We ran r2SCAN on the (1 0 0) face of La₂Zn₂O₅ (lanthanum zinc oxide) (Pnma) (terminated by 2 O over O) and found that its specific surface energy is 0.86 J/m².

We ran r2SCAN on LiSbF₆ (0001) (R-3) (terminated by a half-occupied layer of Li over 3 F) and found that its specific surface energy is 0.34 J/m².

When MnMgGe₂O₆ (0 1 0) (C2/c) (terminated by MgO₂ over MnGe₂O₂) is calculated with r²SCAN+U, the specific surface energy is 0.91 J/m².

When the (010) surface of Na3AlP2 (Ibam) (ending in Na over P) is calculated with r2SCAN, the specific surface energy is 0.37 J/m².

We ran r²SCAN+rVV10 on Sr₃Se₂S (0 0 1) (Immm) (terminated by a half-occupied layer of SrS over Sr) and found that its specific surface energy is 0.83 J/m².

We ran r2SCAN on the (101) surface of YNiPb (Pnma) (ending in Y over YNiPb) and found that its specific surface energy is 1.03 J/m².

We ran r²SCAN+rVV10 on the (0 0 1) face of LaAuSe₂ (lanthanum gold selenide) (Pbcm) (terminated by a half-occupied layer of AuSe over LaSe) and found that its specific surface energy is 0.77 J/m².

When the (1 0 0) face of W-Mo compound W₄Mo₅ (I4/mmm) (terminated by a half-occupied layer of Mo over W₂Mo) is calculated with r2SCAN, the specific surface energy is 3.55 J/m².

We ran r2SCAN on the (0 0 1) face of MoAs₂ (molybdenum arsenide) (C2/m) (terminated by As over Mo) and found that its specific surface energy is 1.24 J/m².

When ordered SrTe₀.₇₅S₀.₂₅ (1 2 1) (P2/c) (terminated by Sr over Sr₂Te₃S) is calculated with r²SCAN+rVV10, the specific surface energy is 0.44 J/m².

We ran r2SCAN on the (1 0 2) face of Eu₅Sn₃H (europium tin hydride) (I4/mcm) (terminated by Eu over Sn) and found that its specific surface energy is 0.72 J/m².

We ran r2SCAN on the (01-12) surface of α-quartz-type GaAsO4 (P3121) (ending in O over O) and found that its specific surface energy is 0.71 J/m².